First-principles data

Calculations on Al-to-Ru transfer of CH₃CH(CH₂)CH₃ on Al-terminated RuAl(100) (Al(CH₃CH(CH₂)CH₃)3Cl* + RuCl₃* → Al(CH₃CH(CH₂)CH₃)2Cl* + Ru(CH₃CH(CH₂)CH₃)Cl₃*) with RPBE//rev-vdW-DF2 (remark: this method puts whole depositions too far uphill; a bond is so stretched that an adsorbate may be little more than its pieces) yield a reaction energy (each species adsorbed separately) of -0.29 eV.
Calculations on the reaction CCH2CH2CCCH2CHC* → CH2CCCH2CHC* + CH2C* on Ir(211) with rev-vdW-DF2 (remark: not checked against measurements) yield a reaction energy (each species adsorbed separately) of 0.09 eV.
Calculations on the gas-phase reaction Ta(iPr)F4 → TaF4 + iPr with a collision-limit estimate on PBE0-D3(BJ) (remark: not checked against measurements) yield a log10 of an upper bound on the high-pressure rate constant in s⁻¹ (200 °C) of -8.3, a log10 of an upper bound on the high-pressure rate constant in s⁻¹ (300 °C) of -3.5 and a log10 of an upper bound on the high-pressure rate constant in s⁻¹ (400 °C) of -0.1.
Calculations on the gas-phase dissociation GeHEt2⁺ → GeEt2⁺ + H with ωB97M-V//ωB97X-D3(BJ) (remark: not checked against measurements) yield a dissociation energy at 0 K of 3.32 eV.
Calculations on the (111) surface of CuAl (space group C2/m) (outer planes as cut: Al2/Cu/AlCu/Cu at depths of 0.0/0.8/1.1/1.4 Å, axes: 12.1 × 4.1 × 6.9 Å) with r2SCAN+rVV10//rev-vdW-DF2 (remark: not checked against measurements) yield a surface energy (at mid-range chemical potentials) of 2.0 J/m².
Calculations on an adatom of Au on free-standing monolayer h-BN with HSE06 (remark: not checked against measurements) yield a binding energy of the free neutral atom to the sheet (positive if bound) of 0.05 eV.
With PBE0-D3(BJ), we obtain for gaseous TaEt3 (remark: a ground state's spin is unsure) an energy of the triplet relative to the singlet of -3.7 kJ/mol.
With harmonic transition-state theory on RPBE//rev-vdW-DF2, we obtain for the reaction Ti(N(CH3)2)2NCl* → Ti(N(CH3)2)2N* + Cl* on N/Ti-terminated TiN(100) a log10 of the forward rate constant in s⁻¹ (200 °C) of 6.0, a log10 of the forward rate constant in s⁻¹ (300 °C) of 7.3, a log10 of the forward rate constant in s⁻¹ (400 °C) of 8.2 and a log10 of the backward rate constant in s⁻¹ (300 °C, per site at unit coverages) of 7.2.
With ωB97M-V/SMD//B3LYP-D4, we obtain for the first intermediate in the aqueous cleavage of the Al-O bond of Al(OH)F(H2O)-OAl(OH)2(H2O) (a cluster model of Al2O3) by H2O2 (keeping its O-O bond) (3 further explicit waters, etchant at 1 mol/L, a path on which the metal first binds the new group; at this point: with the bond whole and a new group other than water on the metal) a Al-O Wiberg bond order (bond to the leaving group) of 0.36, an intrinsic atomic orbital charge on the central Al of 1.48 e and an intrinsic atomic orbital charge on the leaving O of -0.90 e.
With HSE06 (partly with r2SCAN force constants) + T-matrix and Boltzmann transport, we obtain for Be on Al's site in alpha-Al2O3 (space group R-3c) (charge +3, Be relaxed off the site, no free-carrier scattering, 1e20 defects/cm³, averaged over directions) (remark: the same calculation in r2SCAN missed its lab check on dopants that give free carriers) a lattice thermal conductivity at 300 K (with only the defect's mass change) of 36.4 W/(m K).
With HSE06 on r2SCAN geometries, we obtain for an O atom (bonded to 1 In and 3 Zn; 3.03 Å from the defect) at an O vacancy holding two H (charge 0; as two H on metals; the missing O was bonded to 2 In and 1 Ga; nearest metals In at 1.8 Å, Ga at 1.8 Å, In at 2.3 Å, Ga at 3.1 Å and Ga at 3.2 Å) in amorphous In-Ga-Zn oxide (In:Ga:Zn = 1:3:2) (remark: such values missed their lab check; a learned potential made the glass) a quadrupole coupling C_Q of ¹⁷O of -3.03 MHz.
With rev-vdW-DF2, we obtain for Cp adsorbed on Si-terminated TaSi2(10-12) a shortest bond from adsorbate C to surface Ta of 2.62 Å, a shortest bond from adsorbate C to surface Si of 1.95 Å and a longest C-C bond length within the adsorbate of 1.50 Å.
Calculations on a missing Hf atom (VHf) in baddeleyite-type HfO₂ (charge -1, spin 1/2, about C1 symmetry, nucleus: O with 2 Hf at 1.91 to 1.96 Å, 2.55 Å from the atom with the most spin) with HSE06 (remark: the state is in doubt) yield an isotropic ¹⁷O hyperfine coupling a of -5.78 MHz, an axial ¹⁷O hyperfine coupling b (A∥ = a + 2b) of -4.16 MHz, a quadrupole coupling eQVzz/h of ¹⁷O of 1.33 MHz, a field-gradient asymmetry η of 0.07, a net spin on the atom (in its Voronoi cell) of 0.022 electrons and a net s spin on the atom (in its PAW sphere) of 0.001 electrons.
With PBEsol, we obtain for polar orthorhombic (Pca21) ZrO2 ((111) film at -1% biaxial strain, uniform polarization reversal with oxygen crossing the cation planes, through Pbcm) (remark: not checked against measurements) a switching barrier of 129.9 meV per formula unit and a spontaneous polarization (half the charge switched along c) of 65.0 μC/cm².
With HSE06, we obtain for a Li atom occupying a Ga lattice site (LiGa) in CuAu-ordered Ga₀.₅Al₀.₅As (space group P-4m2) (atomically ordered alloy) a distance from the Li atom to its nearest neighbour, As (charge 0) of 2.41 Å, a displacement of the Li atom from the lattice site (charge 0) of 0.01 Å, a distance from the Li atom to its nearest neighbour, As (charge -1) of 2.43 Å and a displacement of the Li atom from the lattice site (charge -1) of 0.01 Å.
With transition-state theory on rev-vdW-DF2//r2SCAN+rVV10 (no better than guessing on published processes), we obtain for the initial uptake of RuO4 with no inhibitor on disordered RuO2 layer on Ru(0001), with 3.8 OH per nm² (a model of ruthenium's native oxide) versus amorphous SiO2 with 4.1 OH per nm² (precursor at 10 Pa) (remark: this method missed its lab check on sticking probabilities; first steps on ideal surfaces, not a film's selectivity; one patch of a glass that a learned potential made; the limits are for a further step that takes 1 s or no time; the slab has a lower form; this approach missed its lab check on selectivity; uptake on oxidised Ru may be too high) a lower limit of log10 of the uptake rate on oxidised Ru over that on SiO2 (150 °C) of 12.2, a lower limit of log10 of the uptake rate on oxidised Ru over that on SiO2 (250 °C) of 10.5, a lower limit of log10 of the uptake rate on oxidised Ru over that on SiO2 (350 °C) of 6.9, a upper limit of log10 of the uptake rate on oxidised Ru over that on SiO2 (150 °C) of 24.7, a upper limit of log10 of the uptake rate on oxidised Ru over that on SiO2 (250 °C) of 22.9 and a upper limit of log10 of the uptake rate on oxidised Ru over that on SiO2 (350 °C) of 21.9.
With HSE06, we obtain for an Er atom occupying a Ti lattice site (ErTi) in rutile (TiO₂) (remark: not checked against measurements) a highest stable charge of 1 e and a lowest stable charge of -1 e.
With r2SCAN+rVV10, we obtain for one He atom in Al₃O₃N (amorphous) (passing through one cell's bottleneck, a ring of 4 Al, 1 N and 3 O, centre 1.7 Å from the closest atom of the undisturbed matrix, closest approach of He to Al 1.87 Å) (remark: not checked against measurements; a learned potential made the glass) a barrier to permeation (highest point of the easiest path through the glass, relative to the free gas) of 1.88 eV, a barrier to diffusion (highest point of the easiest path through the glass, relative to the lowest site) of 1.55 eV and a zero-point correction to the barrier to permeation of 0.10 eV.
With r2SCAN+rVV10, we obtain for the reaction In(CH3)3(g) + H* → In(CH3)2* + CH4(g) (exchange with a surface group; the molecule's C atom bonds to the surface group's H atom, and the rest of the molecule stays on the surface) at a surface P atom on H-covered In0.5Ga0.5P(001)-2×2 (one H on each dimer, 1.28 nm² cell) (remark: one random arrangement of the alloy) a C-H distance at the transition state (a bond that the reaction forms) of 1.54 Å, a In-C distance at the transition state (a bond that the reaction breaks) of 2.36 Å, a P-H distance at the transition state (a bond that the reaction breaks) of 1.64 Å and a lower bound on the transition state's imaginary frequency of 941 cm-1.
Calculations on a H atom occupying a P lattice site (HP) in InP (uncharged defect, hydrogen relaxed away from the ideal site, effectively an interstitial with an adjacent vacancy) with HSE06 (partly with r2SCAN force constants) + T-matrix and Boltzmann transport (remark: the same calculation in r2SCAN missed its lab check) yield a lattice thermal conductivity at 300 K (1e17 defects/cm³) of 70.7 W/(m K), a lattice thermal conductivity at 300 K (1e18 defects/cm³) of 63.6 W/(m K), a lattice thermal conductivity at 300 K (1e19 defects/cm³) of 41.0 W/(m K), a lattice thermal conductivity at 300 K (1e20 defects/cm³) of 18.6 W/(m K) and a lattice thermal conductivity at 300 K (1e21 defects/cm³) of 7.68 W/(m K).
Calculations on a two-atom system of uncharged Ni and Mo in free space (state: lowest found, energy reference: free atoms) with scalar-relativistic PBE0 (remark: not checked against measurements) yield an interaction energy (2 Å apart) of -0.446 eV and an interaction energy (2.2 Å apart) of -1.168 eV.
With RPBE//rev-vdW-DF2, we obtain for the surface reaction SiI₂CH₂CHCH₂_ads → CH₂CHCH₂_ads + SiI₂_ads at the Co/Si-terminated (100) surface of CoSi (remark: not checked against measurements; a pose with a barely broken bond is lower) a reaction energy (each species adsorbed separately) of -0.18 eV.
With r2SCAN+rVV10, we obtain for anatase-type TiO₂ containing 1 oxygen vacancy and 2 Ti-site Bi for every 8 formula units (most stable configuration found, cell and ions fully relaxed, P-1 symmetry, ideal anatase axes (a ≤ b)) (remark: this method missed its lab check; the anatase cell is probably only metastable) a soft-mode frequency along a of 296 cm-1, a soft-mode frequency along b of 184 cm-1, a soft-mode frequency along c of 111 cm-1, a soft-mode share of the ionic permittivity along a of 0.17, a soft-mode share of the ionic permittivity along b of 0.17 and a soft-mode share of the ionic permittivity along c of 0.16.
Calculations on a two-atom system of uncharged Li and Ag in free space (state: lowest found, energy reference: free atoms) with scalar-relativistic LDA (remark: not checked against measurements) yield an interaction energy (0.1 Å apart) of 9483.7 eV, an interaction energy (0.125 Å apart) of 6531.1 eV, an interaction energy (0.15 Å apart) of 4737.1 eV, an interaction energy (0.2 Å apart) of 2796.4 eV, an interaction energy (0.25 Å apart) of 1809.9 eV and an interaction energy (0.3 Å apart) of 1213.0 eV.